DFT results

Task: estimate the DFT (r2SCAN) result for Br6 Cd1 Li2 Sn1 [No. 146] (biaxially strained by +1.5% in the (10-10) plane) (remark: without LO-TO splitting).
Answer: highest zone-center phonon 222 cm⁻¹

Q: What does hybrid DFT (HSE06) give for In1 Li6 Sn1 [No. 187] (remark: doubtful: it includes the strain energy of another functional's geometry)?
A: The formation energy is -0.28 eV per atom.